When the etch step (*O)3SiF + HF(g) → (*O)2SiF2 + *OH (HF breaking the Si-O back bond; once the site has reacted with 1 HF) on bare (0001) surface of α-quartz SiO2, capped by siloxane (Si–O–Si) bridges (1.44 nm² surface cell) is calculated with transition-state theory on HSE06-D3(BJ)//r²SCAN+rVV10 with a ωB97M-V cluster correction (remark: r2SCAN+rVV10 missed its lab check on barriers), the log10 of the reaction rate per free site in s⁻¹ from the gas phase at 1 Torr and 25 °C is -13.2, the log10 of the reaction rate per free site in s⁻¹ from the gas phase at 1 Torr and 250 °C is -6.5, the log10 of the reaction rate per free site in s⁻¹ from the gas phase at 1 Torr and 600 °C is -2.9, the log10 k (k in s⁻¹, reaction from the adsorbed state, 25 °C) is -8.1, the log10 k (k in s⁻¹, reaction from the adsorbed state, 250 °C) is 0.4 and the log10 k (k in s⁻¹, reaction from the adsorbed state, 600 °C) is 4.8.

When the reaction BCl3(g) → BCl2* + Cl* (dissociative adsorption) at the two atoms of the upper terrace's last dimer (bare Si and bare Si) on otherwise H-terminated Si(001)-(2×1) with rebonded SB steps (4.73 nm² surface cell) is calculated with transition-state theory on HSE06-D3(BJ)//r²SCAN+rVV10 (remark: r2SCAN+rVV10 missed its lab check on barriers; a bare dimer is flat rather than buckled in some state; a barrierless path may exist), the log10 of the reaction rate per free site in s⁻¹ from the gas at 1 Torr and 600 °C is 4.3, the log10 of the reaction rate per free site in s⁻¹ from the gas at 1 Torr and 800 °C is 4.1 and the log10 of the reaction rate per free site in s⁻¹ from the gas at 1 Torr and 1000 °C is 3.9.

We ran transition-state theory on r²SCAN+rVV10 on the etch step SF6(g) → F (on 1 Hf) + SF5 (on 1 Hf and 1 O) (SF6 breaking its S-F bond) on bare amorphous HfO2 (1.19 nm² cell) (remark: not checked against measurements; a lower path may exist; one patch of a glass that a learned potential made) and found that its log10 of the reaction rate per free site (s⁻¹) from the gas at 1 Torr and 25 °C is -10.4, its log10 of the reaction rate per free site (s⁻¹) from the gas at 1 Torr and 250 °C is -4.3, its log10 of the reaction rate per free site (s⁻¹) from the gas at 1 Torr and 600 °C is -0.8, its log10 of the surface reaction rate constant in s⁻¹ at 25 °C, from the adsorbed state is -8.7, its log10 of the surface reaction rate constant in s⁻¹ at 250 °C, from the adsorbed state is 1.1 and its log10 of the surface reaction rate constant in s⁻¹ at 600 °C, from the adsorbed state is 6.4.

We ran transition-state theory on HSE06-D3(BJ)//r²SCAN+rVV10 on the reaction N-Ta(NtBu)(NEt2)2* + N2H4 → N-Ta(NtBu)(NEt2)(NHNH2)* + HNEt2 (co-reactant's ligand exchange; following N-H* + Ta(NtBu)(NEt2)3 → N-Ta(NtBu)(NEt2)2* + HNEt2; the grafted Ta is bonded to one NH of the surface) on β-Si3N4(0001) with 6.0 NH2 and 6.0 NH per nm² (1.50 nm² cell) (remark: r2SCAN+rVV10 missed its lab check on barriers; a higher saddle may lie on the way) and found that its log10 of the reaction rate per free site (s⁻¹) from the gas phase at 1 Torr and 100 °C is -6.3, its log10 of the reaction rate per free site (s⁻¹) from the gas phase at 1 Torr and 200 °C is -4.8, its log10 of the reaction rate per free site (s⁻¹) from the gas phase at 1 Torr and 300 °C is -3.8, its log10 of the reaction rate per free site (s⁻¹) from the gas phase at 1 Torr and 400 °C is -3.0, its base-10 logarithm of the forward reaction rate constant (s⁻¹) from the adsorbed complex at 100 °C is -1.3 and its base-10 logarithm of the forward reaction rate constant (s⁻¹) from the adsorbed complex at 200 °C is 1.4.

When the etch step SF6(g) → F (on 1 W) + SF5 (on 1 O) (SF6 breaking its S-F bond) on bare monoclinic WO3(001) (1.08 nm² cell) is calculated with transition-state theory on rev-vdW-DF2//r²SCAN+rVV10 (remark: not checked against measurements; a lower path may exist), the log10 of the reaction rate per free site (s⁻¹) from the gas at 1 Torr and 25 °C is -35.9, the log10 of the reaction rate per free site (s⁻¹) from the gas at 1 Torr and 250 °C is -19.6, the log10 of the reaction rate per free site (s⁻¹) from the gas at 1 Torr and 600 °C is -10.7, the log10 of the surface reaction rate constant in s⁻¹ at 25 °C, from the adsorbed state is -29.7, the log10 of the surface reaction rate constant in s⁻¹ at 250 °C, from the adsorbed state is -11.6 and the log10 of the surface reaction rate constant in s⁻¹ at 600 °C, from the adsorbed state is -2.0.

We ran transition-state theory on RPBE//r²SCAN+rVV10 on the etch step *Ga + *OH + HCl(g) → *Ga-Cl + H2O(g) (HCl turning OH into H2O; once the site has reacted with 1 HCl) on pristine (010) facet of β-phase Ga2O3 (1.37 nm² surface cell) (remark: not checked against measurements; a barrierless path may exist; the surface is metastable, as it has a lower form) and found that its log10 of the reaction rate per free site in s⁻¹ from the gas phase at 1 Torr and 25 °C is -3.3, its log10 of the reaction rate per free site in s⁻¹ from the gas phase at 1 Torr and 250 °C is -0.8 and its log10 of the reaction rate per free site in s⁻¹ from the gas phase at 1 Torr and 600 °C is 0.6.

When the reaction O-H* + TiCl4 → O-TiCl3* + HCl (first ligand exchange) on Si0.5Ge0.5(100) surface with every dimer capped by OH at Si and H at Ge, on alternating sides of the row (1.22 nm² surface cell) is calculated with transition-state theory on rev-vdW-DF2//r²SCAN+rVV10 (remark: r2SCAN+rVV10 missed its lab check on barriers; one random arrangement of the alloy), the log10 of the reaction rate per free site in s⁻¹ from the gas at 1 Torr and 200 °C is 4.3, the log10 of the reaction rate per free site in s⁻¹ from the gas at 1 Torr and 300 °C is 3.7, the log10 of the reaction rate per free site in s⁻¹ from the gas at 1 Torr and 400 °C is 3.4, the log10 of the surface reaction rate constant in s⁻¹, starting from the adsorbed state, at 100 °C is 8.2, the log10 of the surface reaction rate constant in s⁻¹, starting from the adsorbed state, at 200 °C is 9.2 and the log10 of the surface reaction rate constant in s⁻¹, starting from the adsorbed state, at 300 °C is 9.9.

We ran transition-state theory on RPBE//r²SCAN+rVV10 on the etch step (*Ge)(*GeH)2GeH + HBr(g) → (*GeH)2GeHBr + *GeH (HBr breaking the Ge-Ge back bond) on Ge(110), with one H on each top Ge atom (1.36 nm² cell) (remark: r2SCAN+rVV10 missed its lab check on barriers) and found that its log10 of the reaction rate per free site in s⁻¹ from the gas phase at 1 Torr and 25 °C is -35.2, its log10 of the reaction rate per free site in s⁻¹ from the gas phase at 1 Torr and 250 °C is -18.7 and its log10 of the reaction rate per free site in s⁻¹ from the gas phase at 1 Torr and 600 °C is -9.8.

We ran transition-state theory on RPBE//r²SCAN+rVV10 on the ligand transfer O* + SOCl2 → O-SOCl* + Cl*, which hands Cl to a top Sc atom (originally bonded to 5 O) on (111)-oriented bixbyite Sc2O3 with a clean surface (1.67 nm² surface cell) (remark: not checked against measurements; the ligand ends on another atom) and found that its log10 of the reaction rate per free site (s⁻¹) from the gas at 1 Torr and 150 °C is -7.7, its log10 of the reaction rate per free site (s⁻¹) from the gas at 1 Torr and 250 °C is -6.1 and its log10 of the reaction rate per free site (s⁻¹) from the gas at 1 Torr and 350 °C is -5.0.

We ran transition-state theory on r²SCAN+rVV10 on the reaction H2O → OH* + H* (dissociative adsorption) on adsorbate-free Al(111) (1.10 nm² surface cell) (remark: this method missed its lab check on barriers) and found that its log10 of the reaction rate per free site in s⁻¹ from the gas at 1 Torr and 100 °C is 0.6, its log10 of the reaction rate per free site in s⁻¹ from the gas at 1 Torr and 200 °C is 1.0, its log10 of the reaction rate per free site in s⁻¹ from the gas at 1 Torr and 300 °C is 1.3, its log10 of the reaction rate per free site in s⁻¹ from the gas at 1 Torr and 400 °C is 1.5, its log10 of the surface reaction rate constant in s⁻¹, starting from the adsorbed state, at 100 °C is 5.4 and its log10 of the surface reaction rate constant in s⁻¹, starting from the adsorbed state, at 200 °C is 6.8.

We ran transition-state theory on r²SCAN+rVV10 on the etch step *TiBr2 + HBr(g) → *TiBr2-Br + H (on 1 O), where Br is shared with Ti (HBr splitting its H-Br bond; once the site has reacted with 2 HBr) on bare anatase TiO2(001) (1.28 nm² cell) (remark: not checked against measurements; the reference surface relaxed to a lower form; the surface is metastable, as it has a lower form) and found that its log10 of the reaction rate per free site (s⁻¹) from the gas at 1 Torr and 25 °C is -7.8, its log10 of the reaction rate per free site (s⁻¹) from the gas at 1 Torr and 250 °C is -3.4, its log10 of the reaction rate per free site (s⁻¹) from the gas at 1 Torr and 600 °C is -1.0, its log10 of the surface reaction rate constant in s⁻¹ at 25 °C, from the adsorbed state is -2.7, its log10 of the surface reaction rate constant in s⁻¹ at 250 °C, from the adsorbed state is 3.5 and its log10 of the surface reaction rate constant in s⁻¹ at 600 °C, from the adsorbed state is 6.8.

We ran transition-state theory on RPBE//r²SCAN+rVV10 on the reaction GeH4(g) → GeH3* + H* (dissociative adsorption; GeH3 goes to the Ga atom and H to the Sb atom) at two bonded surface atoms (bare Ga and bare Sb) on GaSb(110) surface without adsorbates (1.58 nm² surface cell) (remark: r2SCAN+rVV10 missed its lab check on barriers) and found that its log10 of the reaction rate per free site in s⁻¹ from the gas at 1 Torr and 400 °C is -5.3, its log10 of the reaction rate per free site in s⁻¹ from the gas at 1 Torr and 550 °C is -3.6 and its log10 of the reaction rate per free site in s⁻¹ from the gas at 1 Torr and 700 °C is -2.4.

When the ligand transfer F* + Ga(CH3)3 → CH3* + GaF(CH3)2, which hands CH3 to a top La atom (originally bonded to 9 F) on LaF3(0001) (1.33 nm² cell) is calculated with transition-state theory on r²SCAN+rVV10 (remark: this method missed its lab check on barriers; a higher saddle may lie on the way; a lower path may exist; the products lie above the transition state), the log10 of the reaction rate per free site (s⁻¹) from the gas at 1 Torr and 150 °C is -9.6, the log10 of the reaction rate per free site (s⁻¹) from the gas at 1 Torr and 250 °C is -8.0, the log10 of the reaction rate per free site (s⁻¹) from the gas at 1 Torr and 350 °C is -6.8, the log10 of the surface reaction rate constant in s⁻¹ at 150 °C, from the adsorbed state is -8.7, the log10 of the surface reaction rate constant in s⁻¹ at 250 °C, from the adsorbed state is -4.7 and the log10 of the surface reaction rate constant in s⁻¹ at 350 °C, from the adsorbed state is -2.1.

We ran transition-state theory on RPBE//r²SCAN+rVV10 on the reaction H2O → OH* + H* (dissociative adsorption) on adsorbate-free Pd(111) (1.05 nm² surface cell) (remark: r2SCAN+rVV10 missed its lab check on barriers; its electronic state is in doubt) and found that its log10 of the reaction rate per free site in s⁻¹ from the gas at 1 Torr and 100 °C is -11.9, its log10 of the reaction rate per free site in s⁻¹ from the gas at 1 Torr and 200 °C is -8.8, its log10 of the reaction rate per free site in s⁻¹ from the gas at 1 Torr and 300 °C is -6.8 and its log10 of the reaction rate per free site in s⁻¹ from the gas at 1 Torr and 400 °C is -5.3.

When the etch step (*NH)(*O)SiF2 + HF(g) → (*O)SiF3···*NH2 (HF adding across the Si-N back bond, with a neighbouring group of the surface as the proton's relay; once the site has reacted with 1 HF) on amorphous Si2N2O with 1.7 NH2, 3.4 OH and 3.4 NH per nm² (at the Si that starts bonded to F at 1.58, F at 1.60, O at 1.62 and N at 1.68 Å, 1.18 nm² cell) is calculated with transition-state theory on rev-vdW-DF2//r²SCAN+rVV10 (remark: r2SCAN+rVV10 missed its lab check on barriers; a higher saddle may lie on the way; its edge-sharing tetrahedra may be unusually reactive; one patch of a glass that a learned potential made; one site of one small amorphous model; the surface is metastable, as it has a lower form), the log10 of the reaction rate per free site in s⁻¹ from the gas phase at 1 Torr and 250 °C is -0.7, the log10 of the reaction rate per free site in s⁻¹ from the gas phase at 1 Torr and 600 °C is 0.2, the log10 k (k in s⁻¹, reaction from the adsorbed state, 25 °C) is -8.6, the log10 k (k in s⁻¹, reaction from the adsorbed state, 250 °C) is 0.3 and the log10 k (k in s⁻¹, reaction from the adsorbed state, 600 °C) is 4.9.

When the reaction GaCl(g) + H* → GaHCl* (insertion in a surface bond) at a surface Al atom on H-passivated AlN(0001) (0.75 ML H coverage, 1.00 nm² surface cell) is calculated with transition-state theory on rev-vdW-DF2//r²SCAN+rVV10 (remark: not checked against measurements; a lower path may exist; other bonds change too), the log10 of the reaction rate per free site in s⁻¹ from the gas at 1 Torr and 1100 °C is 0.6, the log10 of the reaction rate per free site in s⁻¹ from the gas at 1 Torr and 1350 °C is 0.9 and the log10 of the reaction rate per free site in s⁻¹ from the gas at 1 Torr and 1600 °C is 1.1.